compound & symmetry & case & method & remark & result \\
\hline
2H-tungsten disulfide & - & C–N defect pair (C_S–N_S), 2H polytype, at the measured lattice, charge -1, C3v symmetry, local vibrational mode: the 4th highest of 4, shared by the defect's C and N & DFT-r2SCAN & may lie within the host's longitudinal optical band & isotope shift of the harmonic wavenumber (¹⁵N in place of ¹⁴N at the defect's N) -5.4 cm-1; isotope shift of the harmonic wavenumber (¹³C in place of ¹²C at the defect's C) -3.9 cm-1 \\
indium gallium oxide (amorphous, 3 In per 1 Ga) & - & O atom (bonded to 2 In and 1 Ga; 2.57 Å from the defect) (the lower in coupling of 2 such) at interstitial H (charge +1; as a hydroxyl; nearest metals In at 2.7 Å, In at 2.7 Å, In at 2.8 Å, Ga at 3.1 Å and In at 3.5 Å) & DFT-r2SCAN & such values missed their lab check; a learned potential made the glass & quadrupole coupling C_Q of ¹⁷O 3.88 MHz; field-gradient asymmetry η 0.08 \\
OH-terminated m-HfO2(-111) (terminal OH: 2.3 nm⁻², bridging OH: 2.3 nm⁻²) & - & surface Hf atom (bonded to H and 6 O; 1.6 Å below the adsorbate-free surface's top heavy atom; one of 2 alike) beside the adsorbed product of the step O-H* + SiH3(NSi2H6) → O-SiH3* + disilazane, adsorbed at a surface density of 0.76 × 10¹⁴ per cm² & PBEsol ΔSCF on r2SCAN+rVV10 geometries & its lab check passed, but had no case like this; its calibration, in a metal, may not carry over; the product may have lower forms; less sure for a transition metal in a compound & core-level Hf 4f7/2 binding energy (from the vacuum level of the adsorbate-free surface, calibrated to one measured line) 20.91 eV \\
zirconium silicate & I4_1/amd & La–N defect pair (La_Zr–N_O), charge 0, spin 1, about Cs symmetry, nucleus: O with 1 Si at 1.58 Å, 1 Zr at 2.15 Å and 1 La at 2.47 Å, 2.67 Å from the atom with the most spin & r2SCAN on HSE06 geometries & the ground state is unsure & quadrupole coupling eQVzz/h of ¹⁷O -3.13 MHz; net spin on the atom (in its Voronoi cell) 0.036 electrons \\
HfS2 (P-3m1) with As on 1.04% of the S sites (3.1×10²⁰ cm⁻³) & - & bulk layered crystal, periodic array of neutral dopants, at the undoped r2SCAN+rVV10 lattice, no spin-orbit coupling & LAK on r2SCAN+rVV10 geometries & not checked against measurements; the valence band edge is ill-defined & theoretical mean energy of the second-lowest minority-spin impurity band in the gap (above the valence band edge) 0.93 eV; theoretical bottom of the second-lowest minority-spin impurity band in the gap (above the valence band edge) 0.91 eV; theoretical top of the second-lowest minority-spin impurity band in the gap (above the valence band edge) 0.95 eV; filling of the second-lowest minority-spin impurity band in the gap 0.0 %; share on As of the second-lowest minority-spin impurity band in the gap 34 %; share on As's neighbors of the second-lowest minority-spin impurity band in the gap 26 % \\
the gas-phase protolysis Al(CH3CH(CH3)O)(CH3)2 + CH3CH2OH → Al(CH3CH2O)(CH3)2 + CH3CH(CH3)OH & - & - & transition-state theory with Eckart tunneling on r2SCAN-D4//ωB97X-D3(BJ) & the same calculation in ωB97M-V missed its lab check on rates; overstated, as the saddle lies below the reactants & log10 of the rate constant in cm³ molecule⁻¹ s⁻¹ (100 °C, high-pressure limit) -9.7; log10 of the rate constant in cm³ molecule⁻¹ s⁻¹ (200 °C, high-pressure limit) -9.6; log10 of the rate constant in cm³ molecule⁻¹ s⁻¹ (300 °C, high-pressure limit) -9.7; log10 of the rate constant in cm³ molecule⁻¹ s⁻¹ (400 °C, high-pressure limit) -10.3 \\
aqueous cleavage of the Si-C bond of SiF3-CH=CH2 (a cluster model of a low-k film, as made or after a plasma) by acid hydrolysis with H3O⁺ & - & 3 added explicit waters, c(etchant) = 1 mol/L, associative path instead of the lowest path located & r2SCAN-D4/SMD//B3LYP-D4 & this method missed its lab check; probably too high, as the hydronium must stay beside the bond & Gibbs energy barrier at 25 °C (largest rise from the reactants or any minimum reached first) 126.1 kJ/mol \\
diamond-cubic Ge & Fd-3m & Cd on Ge's site, at the measured lattice, charge 0, spin 1, about C3v symmetry, nucleus: Ge with 4 Ge at 2.44 to 2.46 Å, 2.44 Å from the atom with the most spin, mean of 6 alike & r2SCAN on HSE06 geometries & probably depends on the cell's size; sensitive to the k-mesh; the isotropic part lacks core polarization & isotropic ⁷³Ge hyperfine coupling a -1.03 MHz; axial ⁷³Ge hyperfine coupling b (A∥ = a + 2b) -0.88 MHz \\
rhodium interstitial in amorphous Ge2As3Se5 & - & E_F = E_g/2 above the VBM & DFT-r2SCAN & not checked against measurements; a learned potential made the glass; no lower charge was tried; the guest binds to a flaw of the glass in some cells & most stable charge state -1 e \\
indium gallium oxide (amorphous, 1 In per 5 Ga) & - & O atom (bonded to 3 Ga; 2.94 Å from the defect) at interstitial H (charge -1; as H on metal; nearest metals Ga at 1.6 Å, In at 2.1 Å, Ga at 3.0 Å, Ga at 3.0 Å and Ga at 3.3 Å) & HSE06 on r2SCAN geometries & such values missed their lab check; a learned potential made the glass; usually not the lowest form at this charge & quadrupole coupling C_Q of ¹⁷O 5.45 MHz \\
bare (111)-oriented platinum surface & - & N atom (bonded to 2 C, and to Pt of the surface) of intact adsorbed pyridine, adsorbed at a surface density of 0.94 × 10¹⁴ per cm² & r2SCAN on r2SCAN+rVV10 geometries & - & Bader charge of N (ground state) -1.13 e; Bader charge of N (with the core hole, counting its charge) -1.15 e; adsorbate's gain of Bader electrons with the core hole (which overstates the charge transfer) 0.84 \\
CH3CH2CH2 adsorbed on Si-terminated ZrSi2(021) (axes c < a < b) & - & - & rev-vdW-DF2 & - & net Bader charge on the adsorbate -0.66 e; work function change on adsorption (one adsorbate per 0.92 nm²) -0.49 eV; highest harmonic wavenumber of the adsorbate 3009 cm-1 \\